Simulation summary

PBEsol+D3 gives the neutral Vac_In defect in monoclinic barium indate (Ba₂In₂O₅) [C2/c] (36-atom cell, from the pure elements) (remark: doubtful: it includes the strain energy of another functional's geometry) a defect formation energy of 6.75 eV. AM05 predicts that the neutral Vac_Ir defect (next to 3 Ca and 6 Sn) in trigonal SnIrCa [P31m] (27-atom cell, from the pure elements) (remark: doubtful: it includes the strain energy of another functional's geometry) has a defect formation energy of 1.46 eV. PET-OMAD-S (machine-learned potential) gives the neutral Pd_Sn defect in a sheet of SnPd₅Te₂ (32-atom cell, from the pure elements) a defect formation energy of 2.35 eV. GGA-PBEsol predicts that the neutral Hᵢ defect in orthorhombic Al₄GeSiO₁₀ [Amm2] (48-atom cell, from the pure elements) has a defect formation energy of 2.14 eV. GGA-PBEsol predicts that the neutral Vac_Zr defect (next to 5 N and 1 O) in monoclinic Zr₅N₅O₂ [C2/m] (36-atom cell, from the pure elements) has a defect formation energy of 6.82 eV. GGA-PBEsol predicts that the neutral Vac_K defect in tetragonal SnMgK₂Te₄ [I4̄2m] (32-atom cell, from the pure elements) (remark: doubtful) has a defect formation energy of 2.80 eV. r²SCAN gives the neutral Mg_Rh defect in tetragonal Ga₄Rh₂Mg [P4₂/mnm] (28-atom cell, from the pure elements) a defect formation energy of 1.93 eV. r²SCAN predicts that a neutral S vacancy in ThS2 [Fm-3m] (48-atom cell, S-rich) has a defect formation energy of 4.45 eV. HSE gives the neutral Vac_Nb defect (next to 3 Nb, 1 Se and 5 Te) in orthorhombic GaNb₄Te₆Se₂ [Imm2] (26-atom cell, from the pure elements) (remark: doubtful: it includes the strain energy of another functional's geometry) a defect formation energy of 3.08 eV. r²SCAN gives a neutral Rh vacancy (14-fold site) in Ru2Rh3CoAl6 [I4/mmm] (24-atom cell, from the pure elements) (remark: doubtful) a defect formation energy of 2.75 eV. PBEsol+D3(BJ) gives the neutral Vac_Ge defect in tetragonal germanium diselenide (GeSe₂) [I4̄2d] (30-atom cell, Ge-rich) (remark: doubtful: it includes the strain energy of another functional's geometry) a defect formation energy of 2.38 eV. r2SCAN+D3(BJ) predicts that the neutral Va_Ga defect in orthorhombic GaV₃N [Cmcm] (30-atom cell, from the pure elements) has a defect formation energy of 2.85 eV. r²SCAN predicts that the neutral Rh_Sb defect (site 3 of 3) in tetragonal AuRh₃La₂Sb₄ [P4̄m2] (30-atom cell, from the pure elements) has a defect formation energy of 2.48 eV. r2SCAN+SOC gives the neutral Vac_W defect (site 1 of 2) in orthorhombic Mo₄W₃Ta [Pmmm] (32-atom cell, from the pure elements) a defect formation energy of 3.88 eV. r2SCAN+SOC gives the neutral Pt_Se defect in hexagonal PtLa₂Se [P6₃/mmc] (32-atom cell, from the pure elements) a defect formation energy of 2.57 eV. r²SCAN predicts that the neutral Vac_Ir defect in tetragonal IrFeO₄ [I4₁md] (24-atom cell, from the pure elements) has a defect formation energy of 4.77 eV. r2SCAN+rVV10 gives the neutral Vac_Ge defect (site 1 of 9) in rhombohedral ordered Ge₀.₅₆₂₅Si₀.₄₃₇₅ [R3m] (48-atom cell, Ge-rich) (remark: doubtful) a defect formation energy of 2.69 eV. BEEF-vdW predicts that the neutral Vac_Ta defect (site 2 of 3) in tetragonal Nb₄Ta₃Zr [P4/mmm] (32-atom cell, from the pure elements) (remark: doubtful: it includes the strain energy of another functional's geometry) has a defect formation energy of 2.62 eV. r2SCAN+rVV10 gives the neutral Vac_Co defect (next to 12 Co) in cubic Co₇Ta [Fm3̄m] (32-atom cell, Ta-rich) a defect formation energy of 2.02 eV. r²SCAN gives the neutral Sbᵢ defect in tetragonal Ag₄Sr₂SbAs₃ [P4̄m2] (30-atom cell, from the pure elements) a defect formation energy of 1.84 eV. rVV10 predicts that the neutral Vac_In defect (site 5 of 7) in triclinic GaIn₇Se₆S₂ [P1] (32-atom cell, from the pure elements) (remark: doubtful) has a defect formation energy of 2.01 eV. HSE predicts that a neutral Pd vacancy (5-fold site) in Y2Pd3RhGe4 [P-4m2] (40-atom cell, from the pure elements) (remark: doubtful: it includes the strain energy of another functional's geometry) has a defect formation energy of 1.82 eV. HSE gives the neutral Liᵢ defect in triclinic Zn₂Cd₃BeTe₆ [P1] (24-atom cell, from the pure elements) (remark: doubtful: it includes the strain energy of another functional's geometry) a defect formation energy of 1.02 eV. HSE gives the neutral Vac_Sc defect in tetragonal ZrSc₄N₄ [I4/m] (36-atom cell, from the pure elements) (remark: doubtful: it includes the strain energy of another functional's geometry) a defect formation energy of 4.15 eV.